{"compound": "addition reaction MoOCl4 + HBr → Mo(OH)BrCl4 in the gas phase", "method": "ωB97M-V//ωB97X-D3(BJ)", "remark": "not checked against measurements", "activation enthalpy ΔH‡ at 298 K for the singlet pathway from isolated reactants [kJ mol⁻¹]": 115.5}
{"compound": "vapor-phase oxidative addition (OA) step NiCl2 + CH3CH2I → Ni(C2H5)Cl2I", "method": "PW6B95-D3(BJ)//ωB97X-D3(BJ)", "remark": "the same calculation in ωB97M-V missed its lab check on activation energies; backside and radical paths weren't searched", "Δ‡H at 298 K (triplet PES, referenced to separated reactants) [kJ mol⁻¹]": 87.5}
{"compound": "protolytic elimination of C2H6 from GaH(C2H5)2 + H2 to form GaH2(C2H5) in the gas phase", "method": "PW6B95-D3(BJ)//ωB97X-D3(BJ)", "remark": "the same calculation in ωB97M-V missed its lab check on activation energies", "activation enthalpy ΔH‡ at 298 K for the singlet pathway from isolated reactants [kJ mol⁻¹]": 123.5}
{"compound": "gas-phase reaction of PtH(CH3)(cod) and BH3 yielding PtH2(cod) and BH2CH3", "system": "cod: 1,5-cyclooctadiene", "method": "ωB97M-V//ωB97X-D3(BJ)", "remark": "not checked against measurements", "activation enthalpy ΔH‡ at 298 K for the singlet pathway from isolated reactants [kJ mol⁻¹]": -20.8}
{"compound": "protolytic elimination of HCl from WO2Cl2 + H2O2 to form WO2(OOH)Cl in the gas phase", "method": "ωB97M-V//ωB97X-D3(BJ)", "remark": "this method missed its lab check on activation energies", "activation enthalpy ΔH‡ at 298 K for the singlet pathway from isolated reactants [kJ mol⁻¹]": 35.9}
{"compound": "vapor-phase ligand metathesis of TaH2I3 with SiH4 giving TaH3I2 and SiH3I", "method": "PW6B95-D3(BJ)//ωB97X-D3(BJ)", "remark": "not checked against measurements; the saddle lies below the separated products", "activation enthalpy ΔH‡ at 298 K for the singlet pathway from isolated reactants [kJ mol⁻¹]": 67.9}
{"compound": "vapor-phase ligand metathesis of NiCl2 with GeH4 giving NiHCl and GeH3Cl", "method": "PBE0-D3(BJ)//ωB97X-D3(BJ)", "remark": "not checked against measurements; the saddle lies below the separated products", "Δ‡H at 298 K (triplet PES, referenced to separated reactants) [kJ mol⁻¹]": 56.3}
{"compound": "protolytic elimination of CH4 from Pt(CH3)2(CO)2 + N2H4 to form Pt(NH2NH)(CH3)(CO)2 in the gas phase", "method": "PBE0-D3(BJ)//ωB97X-D3(BJ)", "remark": "the same calculation in ωB97M-V missed its lab check on activation energies", "activation enthalpy ΔH‡ at 298 K for the singlet pathway from isolated reactants [kJ mol⁻¹]": 161.4}
{"compound": "gas-phase protolysis Ir(EtCp)(CO)2 + HI → IrI(CO)2 + EtCpH", "system": "EtCpH: 1-ethylcyclopentadiene", "method": "PBE0-D3(BJ)//ωB97X-D3(BJ)", "remark": "the same calculation in ωB97M-V missed its lab check on activation energies", "activation enthalpy ΔH‡ at 298 K for the singlet pathway from isolated reactants [kJ mol⁻¹]": 76.4}
{"compound": "vapor-phase oxidative addition (OA) step W(CO)5 + HF → WHF(CO)5", "method": "r²SCAN-D4//ωB97X-D3(BJ)", "remark": "the same calculation in ωB97M-V missed its lab check on activation energies", "activation enthalpy ΔH‡ at 298 K for the singlet pathway from isolated reactants [kJ mol⁻¹]": 43.5}
{"compound": "vapor-phase oxidative addition (OA) step Pt(CH2CHCH2)2 + SiHCl3 → PtH(CH2CHCH2)2(SiCl3)", "method": "PW6B95-D3(BJ)//ωB97X-D3(BJ)", "remark": "the same calculation in ωB97M-V missed its lab check on activation energies", "activation enthalpy ΔH‡ at 298 K for the singlet pathway from isolated reactants [kJ mol⁻¹]": 30.6}
{"compound": "protolytic elimination of CH4 from SiHF(CH3)2 + HF to form SiHF2CH3 in the gas phase", "method": "ωB97M-V//ωB97X-D3(BJ)", "remark": "this method missed its lab check on activation energies", "activation enthalpy ΔH‡ at 298 K for the singlet pathway from isolated reactants [kJ mol⁻¹]": 118.4}
{"compound": "the gas-phase protolysis SiCl2(CH3)(N(CH3)2) + HCl → SiCl3N(CH3)2 + CH4", "method": "ωB97M-V//ωB97X-D3(BJ)", "remark": "this method missed its lab check on activation energies", "activation enthalpy ΔH‡ at 298 K for the singlet pathway from isolated reactants [kJ mol⁻¹]": 189.0}
{"compound": "gas-phase abstraction Sc(Me-amd)Cp2 + CH3 → Sc(CH3NC(CH3)NCH2)Cp2 + CH4", "system": "Me-amd: N,N'-dimethylacetamidinate", "method": "PBE0-D3(BJ)//ωB97X-D3(BJ)", "remark": "the same calculation in ωB97M-V missed its lab check on activation energies", "ΔH‡ (298 K, doublet path, vs. separated reactants) [kJ mol⁻¹]": 11.4}
{"compound": "the gas-phase reaction Mo((CH3)3CN)2(N(CH3)2)2 + SiH3OH → Mo((CH3)3CNH)((CH3)3CN)(N(CH3)2)2(OSiH3)", "system": "second reactant: a molecular model of a lone silanol, in its smallest model; surface modeled: silica", "method": "PW6B95-D3(BJ)//ωB97X-D3(BJ)", "remark": "not checked against measurements", "activation enthalpy ΔH‡ at 298 K for the singlet pathway from isolated reactants [kJ mol⁻¹]": 14.0}
{"compound": "vapor-phase ligand metathesis of SiCl2(CH3)2 with Al(CH3)3 giving SiCl(CH3)3 and Al(CH3)2Cl", "method": "PBE0-D3(BJ)//ωB97X-D3(BJ)", "remark": "not checked against measurements", "activation enthalpy ΔH‡ at 298 K for the singlet pathway from isolated reactants [kJ mol⁻¹]": 76.9}